formula  symmetry  system  theory  remark  result
In$_2$ZnAg$_9$  P4/mmm  point defect Au$_\text{In}$, site fraction 1/4  r²SCAN  -  cell parameter a 4.116 Å; c-axis lattice parameter 12.44 Å; mean dopant-site bond length (CN = 12) 2.928 Å; volumetric strain based on volume per atom -0.944 %
Y3AlS  R-3m  -  r²SCAN  -  cell parameter a 7.248 Å; c-axis lattice parameter 8.887 Å; volumetric mass density 4.014 g/cm^3; average nearest-neighbour interatomic distance 2.776 Å; average distance d$_{avg}$ from S to the 6 nearest atoms 2.563 Å
MnMgRb$_2$F$_6$  P4/mmm  point defect Ag$_\text{Mg}$, site fraction 1/4  r²SCAN  not the ground state  cell parameter a 5.922 Å; c-axis lattice parameter 4.172 Å; mean dopant-site bond length (CN = 6) 2.323 Å; volumetric strain based on volume per atom 2.700 %
Al$_3$InAsSb$_3$  Pm  point defect Te$_\text{Sb}$ (next to 2 Al and 2 In), site fraction 1/12  r²SCAN  -  cell parameter a 7.543 Å; lattice parameter b 4.357 Å; c-axis lattice parameter 7.553 Å; mean dopant-site bond length (CN = 4) 2.811 Å; volumetric strain based on volume per atom 0.683 %
Ag2CuPS4  Aem2  -  HSE  -  cell parameter a 8.036 Å; lattice parameter b 7.911 Å; c-axis lattice parameter 10.21 Å; volumetric mass density 4.485 g/cm^3; average nearest-neighbour interatomic distance 2.213 Å; average distance d$_{avg}$ from Ag to the 4 nearest atoms 2.579 Å
AlAu$_5$  -  (10$\bar{1}$0) thin film, t$_{film}$ ≈ 13 Å, surface ∥ parent {11-20}_hex  GGA-PBEsol  -  cell parameter a 4.664 Å; lattice parameter b 4.970 Å; average nearest-neighbour interatomic distance 2.744 Å; height difference Δz between the highest and lowest atoms 11.30 Å
Pb5Sn2Se7  P-1  -  GGA-PBEsol  -  cell parameter a 6.053 Å; lattice parameter b 7.407 Å; c-axis lattice parameter 9.575 Å
ZnHgS$_2$  P$\bar{4}$m2  -  r²SCAN  -  cell parameter a 3.963 Å; c-axis lattice parameter 5.746 Å
HgK$_2$SiTe$_4$  I$\bar{4}$2m  point defect Al$_\text{Hg}$, site fraction 1/4  r²SCAN  -  cell parameter a 8.623 Å; c-axis lattice parameter 7.167 Å; mean dopant-site bond length (CN = 4) 2.657 Å; volumetric strain based on volume per atom -1.311 %
TiW$_2$Si$_2$C$_5$  P3m1  point defect Sb$_\text{Si}$ (site 2 of 2), site fraction 1/8  r²SCAN  -  cell parameter a 3.157 Å; c-axis lattice parameter 14.07 Å; mean dopant-site bond length (CN = 4) 2.111 Å; volumetric strain based on volume per atom 1.923 %
Sn$_4$CuAu$_3$  P$\bar{3}$m1  point defect Sb$_\text{Sn}$ (site 1 of 4), site fraction 1/24  r²SCAN  -  cell parameter a 4.311 Å; c-axis lattice parameter 21.74 Å; mean dopant-site bond length (CN = 6) 2.817 Å; volumetric strain based on volume per atom 0.241 %
MgRh6Si4  P-6m2  Sb substituting for Si (9-fold site), 1 in 12  r²SCAN  -  cell parameter a 7.092 Å; c-axis lattice parameter 3.622 Å; mean dopant-site bond length (CN = 9) 2.601 Å; volumetric strain based on volume per atom 2.258 %
GeSb$_4$Se$_4$  P$\bar{3}$m1  point defect Si$_\text{Ge}$, site fraction 1/4  r²SCAN+rVV10  -  cell parameter a 4.072 Å; mean dopant-site bond length (CN = 6) 2.763 Å; volumetric strain based on volume per atom -0.085 %
Sr2MnS2F2  P-4m2  -  r²SCAN  -  cell parameter a 3.923 Å; c-axis lattice parameter 8.891 Å
MgCu2SiS4  Pmn21  Re substituting for Si, 1 in 4  HSE  -  cell parameter a 7.610 Å; lattice parameter b 6.488 Å; c-axis lattice parameter 6.220 Å; mean dopant-site bond length (CN = 4) 2.254 Å; volumetric strain based on volume per atom 1.159 %
paramontroseite VO$_2$  Pnma  point defect P$_\text{V}$, site fraction 1/8  r²SCAN  -  cell parameter a 9.241 Å; lattice parameter b 2.839 Å; c-axis lattice parameter 4.726 Å; mean dopant-site bond length (CN = 6) 1.725 Å; volumetric strain based on volume per atom -2.095 %
InSc$_6$YN$_8$  C2/m  point defect C$_\text{N}$ (next to 4 Sc and 2 Y), site fraction 1/16  r²SCAN  -  cell parameter a 10.29 Å; lattice parameter b 4.568 Å; c-axis lattice parameter 9.175 Å; mean dopant-site bond length (CN = 6) 2.340 Å; volumetric strain based on volume per atom 0.671 %
D88 Ti$_5$Si$_3$  -  point defect Lu$_\text{Ti}$ (8-fold site), site fraction 1/20  r²SCAN  -  cell parameter a 7.481 Å; c-axis lattice parameter 5.174 Å; mean dopant-site bond length (CN = 8) 2.708 Å; volumetric strain based on volume per atom 2.221 %
Pd$_5$Ba$_2$B$_4$  C2/m  point defect N$_\text{B}$ (9-fold site), site fraction 1/12  r²SCAN  -  cell parameter a 10.39 Å; lattice parameter b 5.712 Å; c-axis lattice parameter 7.663 Å; mean dopant-site bond length (CN = 2) 1.427 Å; volumetric strain based on volume per atom 1.283 %
AgAuCa$_2$  Fm$\bar{3}$m  point defect Cu$_\text{Au}$, site fraction 1/8  r²SCAN  -  cell parameter a 7.270 Å; mean dopant-site bond length (CN = 8) 3.148 Å; volumetric strain based on volume per atom -0.178 %
W2TiMoTe8  P3m1  Bi substituting for Te (site 8 of 8), 1 in 24  r²SCAN+rVV10  -  cell parameter a 3.597 Å; c-axis lattice parameter 27.95 Å; mean dopant-site bond length (CN = 3) 2.857 Å; volumetric strain based on volume per atom -0.398 %
ZrScSe$_3$  P$\bar{6}$c2  -  r²SCAN  -  cell parameter a 6.616 Å; c-axis lattice parameter 6.429 Å; volumetric mass density 5.085 g/cm^3; average nearest-neighbour interatomic distance 2.721 Å; average distance d$_{avg}$ from Se to the 4 nearest atoms 2.724 Å
Fr2Na3I5  C2/m  Ag substituting for Na (6-fold site), 1 in 9  r²SCAN  -  cell parameter a 17.50 Å; lattice parameter b 4.970 Å; c-axis lattice parameter 12.40 Å; mean dopant-site bond length (CN = 6) 3.204 Å; volumetric strain based on volume per atom -1.366 %
Pt$_4$SnSe$_{10}$  P$\bar{3}$m1  point defect S$_\text{Se}$ (site 5 of 5), S doping level: 10%  r²SCAN+D3(BJ)  -  cell parameter a 3.728 Å; c-axis lattice parameter 27.11 Å; mean dopant-site bond length (CN = 3) 2.444 Å; volumetric strain based on volume per atom -1.241 %